DFT results

Q: What does r2SCAN give for an ordered alloy with As substituting for 1 of 32 Si atoms in Si (No. 227) (Si₃₁As (I-43m), uncharged cell, pure shear stress on (111) along [11-2], other stresses zero)?
A: The volume change (at 21% shear strain) is -1.4 %, the volume change (at 24.5% shear strain) is -1.9 %, the volume change (at 28% shear strain) is -2.6 %, the volume change (at 31.5% shear strain) is -3.4 %, the volume change (at 35% shear strain) is -4.4 % and the volume change (at 38.5% shear strain) is -5.3 %.

Task: estimate the r2SCAN result for an ordered alloy with Zn substituting for 1 of 8 Ga atoms in GaAs (No. 216) (Ga₇ZnAs₈ (F-43m), uncharged cell, pure shear stress on (111) along [11-2], other stresses zero).
Answer: volume change (at 42% shear strain) -4.3 % and volume change (at 45.5% shear strain) -5.3 %

Task: estimate the r2SCAN result for an ordered alloy with S substituting for 1 of 8 N atoms in AlN (No. 186) (wurtzite phase, neutral Al₈N₇S cell with P3m1 symmetry, sheared on the (10-10) plane in the [-12-10] direction, all other stresses relaxed to zero) (remark: run without spin, though a magnetic state lies lower at the highest stress).
Answer: volume change (at 21% shear strain) -1.4 %, volume change (at 22.8% shear strain) -1.8 %, volume change (at 24.5% shear strain) -2.2 % and volume change (at 28% shear strain) -3.4 %